First-principles data

| Compound | Space group | System | Theory | Remark | Result | experimental value |
|---|---|---|---|---|---|---|
| trigonal Te | P3121 | (0001) surface, 6.0 Å film | r²SCAN | - | conduction band minimum below the vacuum level 5.33 eV | Te (P3121): electron affinity 4.44 eV (298 K) |
| HfZr3Au6In6 | Fmm2, no. 42 | neutral V_In (next to 6 Au, 1 Hf, 2 In and 3 Zr), 32-atom cell | GGA-PBE | - | average outward breathing displacement of the defect's nearest neighbours -0.095 Å; largest host-atom relaxation distance 0.332 Å | - |
| NiPt | R-3m, no. 166 | - | DFT-LDA | - | atomic volume 12.7 Å3/atom | - |
| ZnGeBr6 | R3, no. 146 | two-dimensional (2D) nanosheet, 5 layers | HSE06@PBE | doubtful | ionization potential (IP) 7.75 eV | - |
| MoSiC2 | P3m1, no. 156 | neutral V_Si (site 1 of 2), 32-atom cell, from the pure elements | GGA-PBE | doubtful: it includes the strain energy of another functional's geometry | defect formation enthalpy ΔH_f 5.34 eV | - |
| In2GaP3 | Imm2, no. 44 | - | HSE06@PBE | - | calculated band gap 1.82 eV | - |
| anatase HfO2 | I41/amd | (100) surface, 8.0 Å film | GGA-PBE | - | calculated band gap 4.22 eV | bulk HfO2 (amorphous): band gap 5.7 eV (electron energy loss spectroscopy) |
| Th2FeReB8 | Amm2, no. 38 | - | PET-OMat-S (machine-learned potential) | - | formation energy -0.53 eV atom⁻¹ | - |